DFT results

## amorphous SiO2 with 4.1 OH/nm², WF6 adsorbed on a full inhibitor layer of acetic acid (bound by AcOH + OH* → C2H3O2* + H2O; 3.4 per nm²), less one molecule per cell,, 1.45 nm² periodic slab model
transition-state theory on HSE06-D3(BJ)//r²SCAN+rVV10 results
remark: not checked against measurements; one patch of a glass that a learned potential made; the slab has a lower form; with estimated vibrations
log10 of the rate constant of molecular desorption in s⁻¹ (250 °C): 12.8